DFT results

We ran r²SCAN+rVV10 and r²SCAN on HgGa4As4Se (space group R3m) (remark: signs depend on the cell's orientation) and found that its piezoelectric constant d15 is 5.3 pC/N, its piezoelectric constant d22 is 0.5 pC/N, its piezoelectric constant d31 is 0.6 pC/N and its piezoelectric constant d33 is -0.2 pC/N.
We ran DFT (r2SCAN) on Zr3WN6 (space group Cmc21) (remark: signs depend on the cell's orientation) and found that its piezoelectric constant d15 is 2.0 pC/N, its piezoelectric constant d24 is 4.6 pC/N, its piezoelectric constant d31 is 0.3 pC/N, its piezoelectric constant d32 is -2.4 pC/N and its piezoelectric constant d33 is 2.1 pC/N.
When La4Cu4O4Se3S (space group P4mm) is calculated with DFT (r2SCAN) (remark: signs depend on the cell's orientation), the piezoelectric constant d15 is -2.4 pC/N, the piezoelectric constant d31 is 0.0 pC/N and the piezoelectric constant d33 is -0.8 pC/N.
When TiFeRhAl (space group F-43m) is calculated with DFT (r2SCAN) (remark: signs depend on the cell's orientation), the piezoelectric constant d14 is -5.7 pC/N.
We ran r²SCAN+rVV10 and r²SCAN on C4H2N5O6Rb (space group Pc) (remark: signs depend on the cell's orientation) and found that its piezoelectric constant d31 is -3.2 pC/N, its piezoelectric constant d32 is 5.5 pC/N, its piezoelectric constant d33 is 0.7 pC/N and its piezoelectric constant d35 is -3.9 pC/N.
When Cu3TeS3Cl (space group R3m) is calculated with DFT (r2SCAN) (remark: signs depend on the cell's orientation), the piezoelectric constant d15 is 13.5 pC/N, the piezoelectric constant d22 is 0.2 pC/N, the piezoelectric constant d31 is -0.1 pC/N and the piezoelectric constant d33 is 1.3 pC/N.
We ran DFT (r2SCAN) on Ba3Pb2(BO3)3Br (space group C2221) (remark: signs depend on the cell's orientation) and found that its piezoelectric constant d14 is 6.4 pC/N, its piezoelectric constant d25 is 3.7 pC/N and its piezoelectric constant d36 is -6.0 pC/N.
We ran DFT (r2SCAN) on Ba2YScO5 (space group Cmc21) (remark: signs depend on the cell's orientation) and found that its piezoelectric constant d15 is 9.1 pC/N, its piezoelectric constant d24 is 2.8 pC/N, its piezoelectric constant d31 is 0.7 pC/N, its piezoelectric constant d32 is -9.8 pC/N and its piezoelectric constant d33 is 26.9 pC/N.
When KVO2(SO4) (space group P212121) is calculated with DFT (r2SCAN) (remark: signs depend on the cell's orientation), the piezoelectric constant d14 is -3.5 pC/N, the piezoelectric constant d25 is -4.5 pC/N and the piezoelectric constant d36 is -5.0 pC/N.
When ordered AgInTe1.5S0.5 (space group C2) is calculated with r²SCAN+rVV10 and r²SCAN (remark: signs depend on the cell's orientation), the piezoelectric constant d34 is 5.9 pC/N and the piezoelectric constant d36 is 4.3 pC/N.
When Y3MnO7 (space group C2221) is calculated with r²SCAN+U and HSE06 (remark: signs depend on the cell's orientation), the piezoelectric constant d14 is -0.8 pC/N, the piezoelectric constant d25 is -0.7 pC/N and the piezoelectric constant d36 is -2.1 pC/N.
We ran DFT (r2SCAN) on ordered Mg0.25Zn0.75O (space group Cm) (remark: signs depend on the cell's orientation) and found that its piezoelectric constant d31 is -8.4 pC/N, its piezoelectric constant d32 is 2.8 pC/N, its piezoelectric constant d33 is 5.2 pC/N and its piezoelectric constant d35 is -2.5 pC/N.
We ran DFT (r2SCAN) on ordered ZnSiAs1.5P0.5 (space group C2) (remark: signs depend on the cell's orientation) and found that its piezoelectric constant d14 is 1.7 pC/N, its piezoelectric constant d16 is -1.4 pC/N, its piezoelectric constant d21 is -0.2 pC/N, its piezoelectric constant d22 is -0.2 pC/N, its piezoelectric constant d23 is 0.1 pC/N and its piezoelectric constant d25 is 0.8 pC/N.
We ran r²SCAN+U and HSE06 on InAlCrF6 (space group C2) (remark: signs depend on the cell's orientation) and found that its piezoelectric constant d34 is 10.6 pC/N and its piezoelectric constant d36 is 13.6 pC/N.
We ran r²SCAN+rVV10 and r²SCAN on CuAuGa2Te4 (space group I-4) (remark: signs depend on the cell's orientation) and found that its piezoelectric constant d14 is 0.7 pC/N, its piezoelectric constant d15 is 2.1 pC/N, its piezoelectric constant d31 is 1.1 pC/N and its piezoelectric constant d36 is 3.1 pC/N.
When MFM-300(V) (C16H8O10V2) is calculated with r²SCAN+rVV10 and HSE06 (remark: signs depend on the cell's orientation), the piezoelectric constant d14 is -1.8 pC/N.
We ran r²SCAN+rVV10 and r²SCAN on HgCd2SeS2 (space group Cmc21) (remark: signs depend on the cell's orientation) and found that its piezoelectric constant d15 is 20.0 pC/N, its piezoelectric constant d24 is 19.0 pC/N, its piezoelectric constant d31 is 5.9 pC/N, its piezoelectric constant d32 is 4.2 pC/N and its piezoelectric constant d33 is -9.6 pC/N.
We ran r²SCAN and HSE06 on BaPdIrO6 (space group P312) (remark: signs depend on the cell's orientation) and found that its piezoelectric constant d14 is -6.2 pC/N and its piezoelectric constant d22 is -3.2 pC/N.
When MnTiV2O6 (space group P1) is calculated with r²SCAN+U and HSE06 (remark: signs depend on the cell's orientation), the piezoelectric constant d11 is 2.2 pC/N, the piezoelectric constant d12 is -2.9 pC/N, the piezoelectric constant d13 is 0.4 pC/N, the piezoelectric constant d14 is 1.6 pC/N, the piezoelectric constant d15 is -14.4 pC/N and the piezoelectric constant d16 is -4.6 pC/N.
We ran DFT (r2SCAN) on Ag2HgGeS4 (space group Pc) (remark: signs depend on the cell's orientation) and found that its piezoelectric constant d11 is -12.1 pC/N, its piezoelectric constant d12 is 8.1 pC/N, its piezoelectric constant d13 is 6.3 pC/N, its piezoelectric constant d15 is 4.8 pC/N, its piezoelectric constant d24 is -5.1 pC/N and its piezoelectric constant d26 is 20.1 pC/N.
We ran DFT (r2SCAN) on La2Hf2O7 (space group Cmc21) (remark: signs depend on the cell's orientation) and found that its piezoelectric constant d15 is 1.3 pC/N, its piezoelectric constant d24 is 17.8 pC/N, its piezoelectric constant d31 is -7.1 pC/N, its piezoelectric constant d32 is 26.8 pC/N and its piezoelectric constant d33 is 3.8 pC/N.
When K2Sn2O3 (space group I213) is calculated with DFT (r2SCAN) (remark: signs depend on the cell's orientation), the piezoelectric constant d14 is -2.0 pC/N.
We ran DFT (r2SCAN) on CuGaTeS (space group Cc) (remark: signs depend on the cell's orientation) and found that its piezoelectric constant d11 is -1.3 pC/N, its piezoelectric constant d12 is 0.0 pC/N, its piezoelectric constant d13 is 0.2 pC/N, its piezoelectric constant d15 is 1.1 pC/N, its piezoelectric constant d24 is -1.3 pC/N and its piezoelectric constant d26 is 1.9 pC/N.
We ran r²SCAN+U and HSE06 on strontium cobalt vanadate (SrCo2V2O8) (space group I41cd) (remark: signs depend on the cell's orientation) and found that its piezoelectric constant d15 is -6.7 pC/N, its piezoelectric constant d31 is 0.0 pC/N and its piezoelectric constant d33 is -4.3 pC/N.
We ran r²SCAN+rVV10 and r²SCAN on WTeSe (space group P-6m2) (remark: signs depend on the cell's orientation) and found that its piezoelectric constant d22 is 0.3 pC/N.
When ZnGaON (space group Pmc21) is calculated with DFT (r2SCAN) (remark: signs depend on the cell's orientation), the piezoelectric constant d15 is -4.1 pC/N, the piezoelectric constant d24 is -7.0 pC/N, the piezoelectric constant d31 is -2.0 pC/N, the piezoelectric constant d32 is -3.2 pC/N and the piezoelectric constant d33 is 5.8 pC/N.
When LuFe2O4 (space group Pm) is calculated with r²SCAN+U and HSE06 (remark: signs depend on the cell's orientation), the piezoelectric constant d31 is -1.1 pC/N, the piezoelectric constant d32 is 1.2 pC/N, the piezoelectric constant d33 is -0.6 pC/N and the piezoelectric constant d35 is -0.6 pC/N.
When In3AsSe3 (space group Cm) is calculated with r²SCAN+rVV10 and r²SCAN (remark: signs depend on the cell's orientation), the piezoelectric constant d31 is 2.2 pC/N, the piezoelectric constant d32 is -0.5 pC/N, the piezoelectric constant d33 is 0.5 pC/N and the piezoelectric constant d35 is -5.2 pC/N.
When ordered Ba0.5Sr0.5ZnOTe (space group P3m1) is calculated with DFT (r2SCAN) (remark: signs depend on the cell's orientation), the piezoelectric constant d15 is -13.8 pC/N, the piezoelectric constant d22 is 0.4 pC/N, the piezoelectric constant d31 is -0.6 pC/N and the piezoelectric constant d33 is -1.6 pC/N.
When MgGa2SnN4 (space group I-42m) is calculated with DFT (r2SCAN) (remark: signs depend on the cell's orientation), the piezoelectric constant d14 is 4.4 pC/N and the piezoelectric constant d36 is 3.3 pC/N.
We ran DFT (r2SCAN) on ordered Mg0.5Hg0.5S (space group P-4m2) (remark: signs depend on the cell's orientation) and found that its piezoelectric constant d15 is -19.4 pC/N and its piezoelectric constant d31 is -7.7 pC/N.
We ran r²SCAN+U and HSE06 on Fe2ScSnO6 (space group P1) (remark: signs depend on the cell's orientation) and found that its piezoelectric constant d21 is -0.8 pC/N, its piezoelectric constant d22 is 1.2 pC/N, its piezoelectric constant d23 is -0.3 pC/N, its piezoelectric constant d24 is -5.0 pC/N, its piezoelectric constant d25 is 0.6 pC/N and its piezoelectric constant d26 is -1.4 pC/N.